MVS predicts that a V_Fe (q = 0) center in Ba2 Fe1 Nb1 O6 (Fm-3m) (40 atoms per supercell) (remark: not the ground state) has a net spin moment of the cell of 14.07 μB and a largest spin moment on one atom of 3.812 μB.
HSE12 predicts that a Fe_W center in Nb1 S8 Ta2 W1 (P-6m2) (1 out of 4) has a net spin moment of the cell of 2.222 μB and a largest spin moment on one atom of 3.721 μB.
HSE06 hybrid DFT predicts that a Vac_O (q = 0) center (site 5 of 8) in Mg1 O8 V4 (Pm) (26 atoms per supercell) has a net spin moment of the cell of 12 μB and a largest spin moment on one atom of 1.592 μB.
r2SCAN meta-GGA predicts that V substituting for Zr in Zr2PtGa2 (P4/mbm) (1 in 12) (remark: doubtful) has a net spin moment of the cell of 1.462 μB.
r2SCAN+D3(BJ) predicts that a W_Te (q = 0) center (site 3 of 3) in Mo1 S5 Te3 W3 (Cm) (24 atoms per supercell) (remark: doubtful: the moment doesn't fit the electron count, so bands are partly filled on this k-mesh) has a net spin moment of the cell of 0.797 μB and a largest spin moment on one atom of 0.426 μB.
DD-r2SCANH gives Ba substituting for Rb in Rb2Ag2ZrSe2Te2 (C2) (1 in 8) (remark: doubtful) a net spin moment of the cell of 1 μB.
DFT (PBEsol) gives N substituting for O (next to 1 H and 1 S) in H2CoSO5 (C2/c) (10% N) a net spin moment of the cell of 7 μB and a largest spin moment on one atom of 2.646 μB.
r2SCAN+D3(BJ) predicts that a Nb_Sb center in Cu1 S1 Sb1 (Pnma) (1 out of 8) has a net spin moment of the cell of 1.994 μB and a largest spin moment on one atom of 1.135 μB.
DFT-LDA gives a V_Mg (q = 0) center in Cd2 Mg1 O4 Zn1 (P1) (32 atoms per supercell) a net spin moment of the cell of 1.997 μB and a largest spin moment on one atom of 0.420 μB.
r2SCAN meta-GGA predicts that a Cd_Zn center in Mn1 O6 Ti2 Zn1 (R3) (1 out of 4) has a net spin moment of the cell of 20 μB and a largest spin moment on one atom of 4.259 μB.
SCAN+rVV10 predicts that a V_Br (q = 0) center in Br1 H4 P1 (P4/nmm) (48 atoms per supercell) has a net spin moment of the cell of 1 μB and a largest spin moment on one atom of 0.027 μB.
r2SCAN+rVV10 gives a V_Fr (q = 0) center in Co1 F3 Fr1 (P63/mmc) (30 atoms per supercell) a net spin moment of the cell of 19 μB and a largest spin moment on one atom of 2.781 μB.
GAM gives a Li_Si center (site 1 of 3) in 6H-SiC (1 out of 24) (remark: doubtful) a net spin moment of the cell of 1 μB.
r2SCAN meta-GGA gives a V_Sr (q = 0) center (6-fold site) in Hf1 O6 Sr4 (R-3c) (44 atoms per supercell) a net spin moment of the cell of 2 μB and a largest spin moment on one atom of 0.241 μB.
r2SCAN meta-GGA gives a Pt_Ni center (site 1 of 2) in Ni4 O8 Sr1 (R-3m) (1 out of 8) a net spin moment of the cell of 3.991 μB and a largest spin moment on one atom of 1.681 μB.
DFT (PBEsol) gives a Ba_Cs center in As2 Cs2 Ge1 (Ibam) (12.5% Ba-doped) (remark: doubtful: the moment doesn't fit the electron count, so bands are partly filled on this k-mesh) a net spin moment of the cell of 0.665 μB and a largest spin moment on one atom of 0.040 μB.